Calculated properties

We ran GGA-PBE on C$_2$PtRb$_2$ [P$\bar{3}$m1, trigonal] and found that its lowest zone-centre optic mode frequency (negative when imaginary) is 35.43 cm⁻¹.
When ordered W$_{0.5}$Mo$_{0.5}$N [P3m1, trigonal] is calculated with GGA-PBE, the lowest zone-centre optic mode frequency (negative when imaginary) is 94.65 cm⁻¹.
When Li$_3$Te$_3$Tl [Pm$\bar{3}$m, cubic] is calculated with MACE-MPA-0 (machine-learned potential), the lowest zone-centre optic mode frequency (negative when imaginary) is 17.22 cm⁻¹.
When GaN (gallium nitride) (+2% uniaxial strain along [1-100], other dimensions held) is calculated with PET-OMat-S (machine-learned potential), the lowest zone-centre optic mode frequency (negative when imaginary) is 146.9 cm⁻¹.